{"compound": "trigonal ordered In0.5Ga0.5As", "space_group": "P3m1", "system": "under biaxial strain of -0.75% in the (11-20) plane", "method": "r2SCAN meta-GGA", "elastic strain energy [meV/atom]": 1.245, "avg. in-plane stress (+ = tension) [GPa]": -0.995}
{"compound": "triclinic Na4TeO5", "space_group": "P-1", "system": "under biaxial strain of -3.6% in the (100) plane", "method": "DFT (PBE)", "elastic strain energy [meV/atom]": 15.31, "avg. in-plane stress (+ = tension) [GPa]": -5.408}
{"compound": "orthorhombic ordered BaZr0.5Ti0.5O3", "space_group": "Pmm2", "system": "[100] axis strained uniaxially by +0.8%", "method": "DFT (PBEsol)", "elastic strain energy [meV/atom]": 0.645, "σ_uniaxial (tensile > 0) [GPa]": 2.036}
{"compound": "monoclinic SnGeSi", "space_group": "Cm", "system": "under biaxial strain of +1.6% in the (001) plane", "method": "DFT (PBE)", "elastic strain energy [meV/atom]": 4.433, "avg. in-plane stress (+ = tension) [GPa]": 1.722}
{"compound": "monoclinic IrCoSi2", "space_group": "P2_1", "system": "under biaxial strain of +0.5% in the (001) plane", "method": "DFT (PBEsol)", "elastic strain energy [meV/atom]": 0.569, "avg. in-plane stress (+ = tension) [GPa]": 1.569}
{"compound": "cubic ordered Al0.25In0.75P", "space_group": "P-43m", "system": "[110] axis strained uniaxially by +2%", "method": "PET-OMat-S (machine-learned potential)", "elastic strain energy [meV/atom]": 2.704, "σ_uniaxial (tensile > 0) [GPa]": 1.756}
{"compound": "Bi3SbTe6", "system": "atomically thin sheet, ε_biax = -2.4% in plane", "method": "PET-OMat-S (machine-learned potential)", "elastic strain energy [meV/atom]": 7.658, "mean normal membrane stress (tension positive) [N/m]": -1.576}
{"compound": "C49-TiSi2", "system": "+3% shear, axes [100] and [010]", "method": "PET-MAD-S 1.6 (machine-learned potential)", "elastic strain energy [meV/atom]": 4.535, "σ_shear [GPa]": 3.388}
{"compound": "trigonal ordered Hg0.25Zn0.75Se0.5Te0.5", "space_group": "P3m1", "system": "under biaxial strain of +3% in the (0001) plane", "method": "Stillinger-Weber (force field)", "elastic strain energy [meV/atom]": 14.62, "avg. in-plane stress (+ = tension) [GPa]": 2.788}
{"compound": "tetragonal Na2BaNBr", "space_group": "P4/mmm", "system": "ε_biax = +3% in the (110) plane, all other strains zero", "method": "MACE-MPA-0 (machine-learned potential)", "elastic strain energy [meV/atom]": 11.45, "avg. in-plane stress (+ = tension) [GPa]": 2.180}
{"compound": "monoclinic ordered Cd0.75Zn0.25S", "space_group": "Cm", "system": "+2.4% uniaxial deformation along [100], cell otherwise fixed", "method": "MACE-MPA-0 (machine-learned potential)", "elastic strain energy [meV/atom]": 3.625, "σ_uniaxial (tensile > 0) [GPa]": 1.948}
{"compound": "GeSi5N8", "space_group": "Pm", "system": "+1.6% uniaxial strain along [100]", "method": "CHGNet 0.3.0 (machine-learned potential)", "elastic strain energy [meV/atom]": 1.750, "σ_uniaxial (tensile > 0) [GPa]": 3.204}
{"compound": "AgCuAl2", "space_group": "R3m", "system": "-1% biaxial strain in the (11-20) plane", "method": "EAM (force field)", "elastic strain energy [meV/atom]": 1.639, "avg. in-plane stress (+ = tension) [GPa]": -1.684}
{"compound": "orthorhombic Li4TeSeO8", "space_group": "Amm2", "system": "under biaxial strain of +1.5% in the (001) plane", "method": "DFT (PBEsol)", "elastic strain energy [meV/atom]": 0.884, "avg. in-plane stress (+ = tension) [GPa]": 1.100}
{"compound": "orthorhombic BaTiO3", "system": "[100] axis strained uniaxially by -2.4%", "method": "PET-MAD-S 1.6 (machine-learned potential)", "elastic strain energy [meV/atom]": 4.821, "σ_uniaxial (tensile > 0) [GPa]": -4.840}
{"compound": "triclinic ordered Hf0.75Zr0.25O2", "space_group": "P1", "system": "under biaxial strain of +0.5% in the (001) plane", "method": "MACE-MPA-0 (machine-learned potential)", "elastic strain energy [meV/atom]": 0.789, "avg. in-plane stress (+ = tension) [GPa]": 2.219}
{"compound": "In6PAs3Sb2", "space_group": "P3m1", "system": "-1.2% biaxial strain in the (0001) plane", "method": "PET-MAD-S 1.6 (machine-learned potential)", "elastic strain energy [meV/atom]": 2.679, "avg. in-plane stress (+ = tension) [GPa]": -1.230}
{"compound": "trigonal Ru2Ir5Co5", "space_group": "P3m1", "system": "under biaxial strain of -2.25% in the (0001) plane", "method": "r2SCAN meta-GGA", "remark": "doubtful", "elastic strain energy [meV/atom]": 27.21, "avg. in-plane stress (+ = tension) [GPa]": -15.93}
{"compound": "trigonal NbWC", "space_group": "P3m1", "system": "[11-20] axis strained uniaxially by -0.5%", "method": "PET-OMAD-S (machine-learned potential)", "elastic strain energy [meV/atom]": 0.334, "σ_uniaxial (tensile > 0) [GPa]": -1.586}
{"compound": "orthorhombic Fe14CoNi", "space_group": "Cmmm", "system": "ε_biax = -1.5% in the (001) plane, all other strains zero", "method": "MACE-MPA-0 (machine-learned potential)", "elastic strain energy [meV/atom]": 8.040, "avg. in-plane stress (+ = tension) [GPa]": -7.396}
{"compound": "trigonal HfMo3N4", "space_group": "P-3m1", "system": "+4.5% shear, axes [1-100] and [0001]", "method": "PET-MAD-S 1.6 (machine-learned potential)", "elastic strain energy [meV/atom]": 15.55, "σ_shear [GPa]": 10.68}
{"compound": "trigonal ScGe2SbTe5", "space_group": "P3m1", "system": "under biaxial strain of -2.4% in the (0001) plane", "method": "DFT-LDA", "elastic strain energy [meV/atom]": 9.810, "avg. in-plane stress (+ = tension) [GPa]": -2.401}
{"compound": "beta-quartz SiO2", "system": "+2% uniaxial deformation along [0001], cell otherwise fixed", "method": "rigid-ion Morse (force field)", "elastic strain energy [meV/atom]": 3.367, "σ_uniaxial (tensile > 0) [GPa]": 3.877}
{"compound": "monoclinic PdCrO2", "space_group": "C2/m", "system": "under biaxial strain of -1.5% in the (010) plane", "method": "MACE-MPA-0 (machine-learned potential)", "elastic strain energy [meV/atom]": 5.202, "avg. in-plane stress (+ = tension) [GPa]": -4.743}
{"compound": "monoclinic ordered In0.75Ga0.25N", "space_group": "Pm", "system": "+3.6% shear, axes [010] and [100]", "method": "GFN1-xTB (tight binding)", "elastic strain energy [meV/atom]": 1.760, "σ_shear [GPa]": 0.974}
{"compound": "rhombohedral PbSnCl4", "space_group": "R-3m", "system": "ε_biax = -3.6% in the (11-20) plane, all other strains zero", "method": "MACE-MPA-0 (machine-learned potential)", "elastic strain energy [meV/atom]": 22.84, "avg. in-plane stress (+ = tension) [GPa]": -3.958}
{"compound": "rhombohedral CSi3", "space_group": "R3m", "system": "under biaxial strain of +2.4% in the (0001) plane", "method": "GFN1-xTB (tight binding)", "elastic strain energy [meV/atom]": 11.09, "avg. in-plane stress (+ = tension) [GPa]": 4.600}
{"compound": "hexagonal Ca3Ag3PAs2", "space_group": "P-6", "system": "ε_biax = +2.4% in the (0001) plane, all other strains zero", "method": "r²SCAN+D3(BJ)-ATM", "elastic strain energy [meV/atom]": 11.54, "avg. in-plane stress (+ = tension) [GPa]": 3.549}
{"compound": "monoclinic BiSbSeTe2", "space_group": "C2/m", "system": "under biaxial strain of +1.6% in the (100) plane", "method": "r²SCAN+D3(BJ)", "elastic strain energy [meV/atom]": 3.896, "avg. in-plane stress (+ = tension) [GPa]": 1.209}
{"compound": "rhombohedral ordered Ge0.2Si0.8", "space_group": "R-3m", "system": "+5.4% shear, axes [11-20] and [1-100]", "method": "Tersoff (force field)", "elastic strain energy [meV/atom]": 10.86, "σ_shear [GPa]": 3.120}
{"compound": "NiAs-type MoN", "space_group": "P6_3/mmc", "system": "under biaxial strain of +1% in the (0001) plane", "method": "PET-OMAD-S (machine-learned potential)", "elastic strain energy [meV/atom]": 3.477, "avg. in-plane stress (+ = tension) [GPa]": 5.637}
{"compound": "cubic WO3", "space_group": "Pm-3m", "system": "[110] axis strained uniaxially by -3%", "method": "DFT (PBEsol)", "elastic strain energy [meV/atom]": 9.168, "σ_uniaxial (tensile > 0) [GPa]": -6.918}